AlOs (space group Pm-3m), Mo_Al / r2SCAN meta-GGA (remark: not checked against measurements) / solution energy (against bulk Mo and bulk Al) 0.39 eV
tungsten (space group Pm-3n), Li_i / r2SCAN meta-GGA (remark: not checked against measurements) / solution energy (against bulk Li) 5.42 eV
La interstitial in a-GeO2, charge +2, Fermi level at mid-gap, mean over cells' lowest sites / DD-PBE0 on r2SCAN geometries (remark: not checked against measurements; a learned potential made the glass) / solution energy (against a free La atom) -9.97 eV
extra Fe atom in OSG (SiCOH) in which one quarter of the bridges are CH2, charge -1, Fermi level at mid-gap, mean over cells' lowest sites / DD-PBE0 on r2SCAN geometries (remark: not checked against measurements; the glass is a bond-switching model) / solution energy (against a free Fe atom) 1.57 eV
an extra Ir atom in amorphous Ta2O5, charge +3, Fermi level at mid-gap, mean over cells' lowest sites / HSE06 on r2SCAN geometries (remark: not checked against measurements; a learned potential made the glass) / solution energy (against a free Ir atom) -5.06 eV
palladium silicide (space group P-62m), Mn_Si, the lowest of the inequivalent sites, rich limits set by the pure elements or spontaneous vacancies, ignoring other compounds / RPBE on r2SCAN geometries (remark: not checked against measurements) / solution energy (Pd-rich, Mn from bulk Mn) -0.79 eV / solution energy (Si-rich, Mn from bulk Mn) 1.19 eV
niobium nitride (space group P-6m2), Li_Nb, rich limits set by the pure elements or spontaneous vacancies, ignoring other compounds / PBEsol on r2SCAN geometries (remark: not checked against measurements) / solution energy (Nb-rich, Li from bulk Li) 2.29 eV / solution energy (N-rich, Li from bulk Li) -0.37 eV
amorphous ZnSnO3, one H2 molecule, at one cell's lowest site, centred 2.32 Å from the nearest atom of the undisturbed glass, closest contact H to O 2.23 Å / PBE0-D3(BJ) on r2SCAN+rVV10 geometries (remark: not checked against measurements; a learned potential made the glass; for the intact gas, which may also react with the glass) / solution energy (from the free gas, negative if bound) 0.23 eV